Simulation summary

Compound  Case  Functional  Remark  Binding energy per atom against free atoms (positive if bound) [eV]
a 5-atom Nb cluster on bare wurtzite ZnO(10-10)  lowest form found, unreacted with the surface  PBEsol  the same calculation in r2SCAN+rVV10 missed its lab check; a larger cell may hold a lower, longer shape; rests on an intact structure that is metastable against reacting with the surface; the program warned about an electronic state  5.78
6-atom Pd cluster on α-cristobalite SiO2(101) at 4.9 F nm⁻²  putative global minimum, unreacted with the surface  HSE06+D3(BJ)//r2SCAN+rVV10  the same calculation in r2SCAN+rVV10 missed its lab check  1.72